Computed values

ScGa2AlN4 (space group Pmm2) by HSE06+BSE → median energy of the optical transitions 6.488 eV